Computed values

crystal & system & functional & remark & result \\
\hline
product complex (PC) for the ligand exchange Ta(CH3)3Cl2(g) + BH3(g) → TaH(CH3)2Cl2(g) + BH2CH3(g) & singlet spin state & ωB97M-V//ωB97X-D3(BJ) & not checked against measurements & enthalpy minus the summed enthalpies of the isolated reactants, all at 298 K -146.6 kJ/mol \\
monoclinic Hf0.5Zr0.5O2, space group P21/c, doped with lanthanum (6.25% of cation sites) and containing 1.56% compensating oxygen vacancies & coherent with the (001) plane of the polar phase at -2% biaxial strain, in its own most stable orientation, one SQS supercell (Hf15Zr15La2O63) & r²SCAN+rVV10 & - & mean Z* of La 4.34 e; mean Z* of Hf 5.17 e; mean Z* of Zr 5.24 e; mean Z* of O -2.62 e \\
reaction Ru(EtCp)2(g) + 14 O2(g) → Ru(s) + 14 CO2(g) + 9 H2(g) & - & r²SCAN+rVV10//rev-vdW-DF2 & this method missed its lab check, putting depositions too far uphill & electronic contribution to the reaction energy -52.86 eV; ΔG_rxn (200 °C, each gas at 1 bar) -58.43 eV; ΔG_rxn (300 °C, each gas at 1 bar) -59.33 eV; ΔG_rxn (400 °C, each gas at 1 bar) -60.26 eV \\
amorphous SiOCN with 11% H (modelled as Si40O40N18C10H14) & reaction Si-C + HF → Si-F + H-C of one molecule with one Si-C bond, at one 1.98 Å bond picked for a low product, with the attacked Si bonded to 3 O and 1 C, and the leaving C to 2 H and 2 Si at angles of 101°, 102° and 140° to the bond, with the molecule beside it, before it reacts & r²SCAN+rVV10 & the glass is a bond-switching model & net Bader charge of the silicon atom under attack 3.09 e; AIM charge on the departing carbon atom -1.35 e; AIM charge on the fluorine atom from the reactant molecule -0.79 e; net atomic charge of the transferred H from Bader analysis 0.75 e \\